Compound & Symmetry & Method & Remark & Result \\
\hline
Nb2TaAl & P4/mmm, no. 123 & DFT (PBEsol) & - & lowest optical phonon frequency at Γ (imaginary shown as negative) 144.9 cm-1 \\
Al7As3Bi4 & R3m, no. 160 & DFT (PBEsol) & - & formation enthalpy -0.06 eV per atom \\
Ir2CoPdSi2 & P3m1 & DFT (PBEsol) & - & formation enthalpy -0.45 eV per atom \\
Ca4H6BrCl & C2/m & HSE06 hybrid DFT & - & d_min(Cl–first shell) 3.050 angstrom; maximum first-shell bond length around chlorine 3.346 angstrom \\
SiSb4S7 & P-3m1, no. 164 & rev-vdW-DF2 & doubtful: the gap is so narrow that the bands may be inverted & harmonic mean of the directional hole effective masses 0.352 m₀ \\
Ba2Ru3O8 & C2/m & optB88-vdW & - & theoretical energy gap 0.00 eV \\
ZnPb4S4Se & R3m, no. 160 & PET-OMAD-S (machine-learned potential) & without LO-TO splitting & ω_max(Γ) 253 cm-1 \\
ordered Mg0.5Zn0.5PbTe2 & R3m, no. 160 & r2SCAN meta-GGA & - & harmonic mean of the directional hole effective masses 1.022 m₀ \\